Simulation summary

formula, symmetry, case, functional, remark, result
NbWS3Se, P3m1, "Se_S⁰ (site 1 of 3), 24-atom cell, chemical potentials of the pure elements", MACE-MPA-0 (machine-learned potential), doubtful: it includes the strain energy of another functional's geometry, formation energy 0.48 eV
Zr4InGa, P-6m2, -, MACE-MPA-0 (machine-learned potential), -, formation energy -0.33 eV per atom
PdHfO3, R-3, "(11-20) surface, 11.0 Å thick layer", PBE, "doubtful: the cells may differ in a second way, such as a distortion that only some of them made, so their differences needn't come from the stated change", electron affinity 5.31 eV
HfZr3Se8, P-3m1, "free-standing 2D crystal, 3L", rev-vdW-DF2, -, electron affinity 5.44 eV
TaWMo, Fmm2, "(010) surface, 4.5 Å thick layer", PBEsol, -, surface energy 3.08 J/m²
monoclinic GeAs, C2/m, "sheet, 1 layer", rev-vdW-DF2, -, electron affinity 3.99 eV
CdTi2SnO6, R3, "Sb_Sn, substitution level 1/4", PBEsol, -, lattice constant a 5.230 Å; lattice constant c 15.78 Å; mean distance from the doped site to its 6 nearest neighbours 2.377 Å; change in volume per atom 0.969 %
In6Sn, C2/m, -, PBE, -, density of states within about 0.2 eV of the Fermi level 0.442 states/eV per atom
Sr3SnHfTiO9, Amm2, -, PBEsol, -, formation energy -3.02 eV per atom
BSbO4, I41/amd, "Mo_Sb, 25% Mo substitution", PBEsol, -, calculated widest gap near the Fermi level 1.540 eV; calculated gap between filled and empty levels 0.000 eV
AgNiCuAl, P4mm, "(110) surface, 6.2 Å thick layer", r2SCAN, -, work function 4.56 eV
GeSiO4, C2221, "Li_i⁰, 24-site supercell", PBEsol, -, largest shift of a host atom 0.216 Å